Computed values

compound & symmetry & theory & spin moment of tungsten [μ_B] \\
\hline
W10O29 & P2/m & r²SCAN0 & 0.00 \\